| compound | method | remark | result |
|---|---|---|---|
| lone W ad-atom on Ta(100) | transition-state theory on RPBE with r2SCAN+rVV10's prefactor | the same calculation in r2SCAN+rVV10 missed its lab check on barriers | hopping rate per path in the easiest direction at 25 °C 1.5e-14 s⁻¹; hopping rate per path in the easiest direction at 100 °C 2.9e-09 s⁻¹; hopping rate per path in the easiest direction at 250 °C 0.0030 s⁻¹; hopping rate per path in the easiest direction at 400 °C 6.6 s⁻¹ |
| lone Co ad-atom on Rh(110) | transition-state theory on RPBE with PBEsol's prefactor | the same calculation in r2SCAN+rVV10 missed its lab check on barriers | hopping rate per path in the easiest direction at 25 °C 410000 s⁻¹; hopping rate per path in the easiest direction at 100 °C 9.2e+06 s⁻¹; hopping rate per path in the easiest direction at 250 °C 3.2e+08 s⁻¹; hopping rate per path in the easiest direction at 400 °C 2.3e+09 s⁻¹ |
| a single Ga adatom on monolayer MoTe2 | transition-state theory on rev-vdW-DF2 with r2SCAN+rVV10's prefactor | the same calculation in r2SCAN+rVV10 missed its lab check on barriers; only a scale, as the barrier is under 3 kT | hopping rate per path in the easiest direction at 400 °C 4.6e+11 s⁻¹ |
| isolated Pt adatom on Cu(111) under 1.5% biaxial compressive strain | transition-state theory on PBEsol with r2SCAN+rVV10's prefactor | not checked against measurements; only a scale, as the barrier is under 3 kT | hopping rate per path in the easiest direction at 25 °C 3.6e+11 s⁻¹; hopping rate per path in the easiest direction at 100 °C 5.1e+11 s⁻¹; hopping rate per path in the easiest direction at 250 °C 7.3e+11 s⁻¹; hopping rate per path in the easiest direction at 400 °C 9e+11 s⁻¹ |
| lone H ad-atom on Ag(110) | transition-state theory on RPBE with r2SCAN+rVV10's prefactor | the same calculation in r2SCAN+rVV10 missed its lab check on barriers | hopping rate per path in the easiest direction at 25 °C 8.5e+10 s⁻¹; hopping rate per path in the easiest direction at 100 °C 2.3e+11 s⁻¹; hopping rate per path in the easiest direction at 250 °C 7.6e+11 s⁻¹ |
| isolated Cl atom on a single MoSe2 layer | transition-state theory on PBEsol with r2SCAN+rVV10's prefactor | the same calculation in r2SCAN+rVV10 missed its lab check on barriers | hopping rate per path in the easiest direction at 25 °C 9.3e+09 s⁻¹; hopping rate per path in the easiest direction at 100 °C 2.3e+10 s⁻¹ |
| adsorbed Ta monomer on Ru(0001) stretched biaxially by 3% | transition-state theory on RPBE with r2SCAN+rVV10's prefactor | not checked against measurements | hopping rate per path in the easiest direction at 25 °C 21000 s⁻¹; hopping rate per path in the easiest direction at 100 °C 850000 s⁻¹; hopping rate per path in the easiest direction at 250 °C 5.8e+07 s⁻¹; hopping rate per path in the easiest direction at 400 °C 6e+08 s⁻¹ |
| lone Cl ad-atom on Al(110) | transition-state theory on RPBE with r2SCAN+rVV10's prefactor | the same calculation in r2SCAN+rVV10 missed its lab check on barriers | hopping rate per path in the easiest direction at 25 °C 1.5e+09 s⁻¹; hopping rate per path in the easiest direction at 100 °C 6.2e+09 s⁻¹; hopping rate per path in the easiest direction at 250 °C 3e+10 s⁻¹; hopping rate per path in the easiest direction at 400 °C 7.3e+10 s⁻¹ |
| single-atom Au on monolayer h-BN | transition-state theory on HSE06//r2SCAN+rVV10 | the same calculation in r2SCAN+rVV10 missed its lab check on barriers; the prefactor is assumed, and may be tenfold off; only a scale, as the barrier is under 3 kT | hopping rate per path in the easiest direction at 25 °C 3.3e+12 s⁻¹; hopping rate per path in the easiest direction at 100 °C 4.7e+12 s⁻¹; hopping rate per path in the easiest direction at 250 °C 7.6e+12 s⁻¹; hopping rate per path in the easiest direction at 400 °C 1.1e+13 s⁻¹ |
| lone Ge ad-atom on Co(0001) | transition-state theory on RPBE | the same calculation in r2SCAN+rVV10 missed its lab check on barriers; the prefactor is assumed, and may be tenfold off; only a scale, as the barrier is under 3 kT | hopping rate per path in the easiest direction at 25 °C 2.3e+12 s⁻¹; hopping rate per path in the easiest direction at 100 °C 3.6e+12 s⁻¹; hopping rate per path in the easiest direction at 250 °C 6.3e+12 s⁻¹; hopping rate per path in the easiest direction at 400 °C 9.1e+12 s⁻¹ |
| a single Ta adatom on Pt(111) under 1.5% of biaxial tension | transition-state theory on r2SCAN+rVV10 with PBEsol's prefactor | not checked against measurements; the slab's magnetism may be an artefact | hopping rate per path in the easiest direction at 25 °C 2.4e+06 s⁻¹; hopping rate per path in the easiest direction at 100 °C 4.1e+07 s⁻¹; hopping rate per path in the easiest direction at 250 °C 1e+09 s⁻¹; hopping rate per path in the easiest direction at 400 °C 6.3e+09 s⁻¹ |
| single Au adatom on 1.5%-biaxially-tensile-strained monolayer WS2 | transition-state theory on HSE06//r2SCAN+rVV10 | the same calculation in r2SCAN+rVV10 missed its lab check on barriers; the prefactor is assumed, and may be tenfold off | hopping rate per path in the easiest direction at 25 °C 2e+11 s⁻¹ |
| a single Fe adatom on monolayer 1T-SnS2 | transition-state theory on HSE06//r2SCAN+rVV10 with r2SCAN+rVV10's prefactor | the same calculation in r2SCAN+rVV10 missed its lab check on barriers; the program warned about an electronic state; may depend on the cell and k-mesh; assumes that the spin changes freely along the path | hopping rate per path in the easiest direction at 25 °C 75000 s⁻¹; hopping rate per path in the easiest direction at 100 °C 2.9e+06 s⁻¹; hopping rate per path in the easiest direction at 250 °C 1.9e+08 s⁻¹; hopping rate per path in the easiest direction at 400 °C 2e+09 s⁻¹ |
| lone Ag ad-atom on Zr(0001) | transition-state theory on r2SCAN+rVV10 with PBEsol's prefactor | this method missed its lab check on barriers; the slab's magnetism may be an artefact; only a scale, as the barrier is under 3 kT | hopping rate per path in the easiest direction at 25 °C 1.1e+11 s⁻¹; hopping rate per path in the easiest direction at 100 °C 1.8e+11 s⁻¹; hopping rate per path in the easiest direction at 250 °C 3.2e+11 s⁻¹; hopping rate per path in the easiest direction at 400 °C 4.4e+11 s⁻¹ |
| isolated V adatom on the clean, Ti-terminated TiN(111) surface | transition-state theory on RPBE with rev-vdW-DF2's prefactor | the same calculation in r2SCAN+rVV10 missed its lab check on barriers; the search for paths was incomplete; the program warned about an electronic state; the slab's magnetism may be an artefact; only a scale, as the barrier is under 3 kT | hopping rate per path in the easiest direction at 250 °C 1.4e+11 s⁻¹; hopping rate per path in the easiest direction at 400 °C 2.6e+11 s⁻¹ |
| Bi/1T-PtSe2 monolayer (single adatom) | transition-state theory on PBEsol with r2SCAN+rVV10's prefactor | the same calculation in r2SCAN+rVV10 missed its lab check on barriers; a closer site of lower spin may have been missed; assumes that the spin changes freely along the path | hopping rate per path in the easiest direction at 25 °C 1.2e+10 s⁻¹; hopping rate per path in the easiest direction at 100 °C 3.6e+10 s⁻¹; hopping rate per path in the easiest direction at 250 °C 1.3e+11 s⁻¹ |
| Mn/1T-HfSe2 monolayer (single adatom) | transition-state theory on rev-vdW-DF2 with r2SCAN+rVV10's prefactor | the same calculation in r2SCAN+rVV10 missed its lab check on barriers; a closer site of lower spin may have been missed | hopping rate per path in the easiest direction at 25 °C 99 s⁻¹; hopping rate per path in the easiest direction at 100 °C 13000 s⁻¹; hopping rate per path in the easiest direction at 250 °C 3.5e+06 s⁻¹; hopping rate per path in the easiest direction at 400 °C 7.7e+07 s⁻¹ |
| lone Cl ad-atom on Mo(100) | transition-state theory on r2SCAN+rVV10 with PBEsol's prefactor | this method missed its lab check on barriers; the slab's magnetism may be an artefact; only a scale, as the barrier is under 3 kT | hopping rate per path in the easiest direction at 400 °C 2.4e+11 s⁻¹ |
| lone O ad-atom on Pd(100) | transition-state theory on PBEsol | the same calculation in r2SCAN+rVV10 missed its lab check on barriers | hopping rate per path in the easiest direction at 25 °C 4.1e+07 s⁻¹; hopping rate per path in the easiest direction at 100 °C 3.8e+08 s⁻¹; hopping rate per path in the easiest direction at 250 °C 4.6e+09 s⁻¹; hopping rate per path in the easiest direction at 400 °C 1.8e+10 s⁻¹ |
| isolated Bi adatom on Cl-covered Si(111) (Cl bound 1:1 to the top-layer Si atoms) | transition-state theory on PBEsol | the same calculation in r2SCAN+rVV10 missed its lab check on barriers; a barrier under about 0.01 eV isn't resolved; the adatom is metastable, as it's lower once it enters or rearranges the surface; the prefactor is assumed, and may be tenfold off; only a scale, as the barrier is under 3 kT | hopping rate per path in the easiest direction at 25 °C 4.6e+12 s⁻¹; hopping rate per path in the easiest direction at 100 °C 6.1e+12 s⁻¹; hopping rate per path in the easiest direction at 250 °C 9.1e+12 s⁻¹; hopping rate per path in the easiest direction at 400 °C 1.2e+13 s⁻¹ |
| Mg/TaC(100) (single adatom, bare surface) | transition-state theory on r2SCAN+rVV10 | this method missed its lab check on barriers | hopping rate per path in the easiest direction at 25 °C 5.9e+07 s⁻¹; hopping rate per path in the easiest direction at 100 °C 4.9e+08 s⁻¹; hopping rate per path in the easiest direction at 250 °C 5.5e+09 s⁻¹; hopping rate per path in the easiest direction at 400 °C 2.1e+10 s⁻¹ |
| single Re adatom on clean tetragonal W2N(001) (β-Mo2N structure) | transition-state theory on RPBE with rev-vdW-DF2's prefactor | the same calculation in r2SCAN+rVV10 missed its lab check on barriers; the adatom is only metastable, as it can enter the surface; the adatom is metastable, as it's lower once it enters or rearranges the surface; functionals disagree on its spin; the surface is metastable, as it has a lower form | hopping rate per path in the easiest direction at 25 °C 6.7e-11 s⁻¹; hopping rate per path in the easiest direction at 100 °C 2e-06 s⁻¹; hopping rate per path in the easiest direction at 250 °C 0.26 s⁻¹; hopping rate per path in the easiest direction at 400 °C 180 s⁻¹ |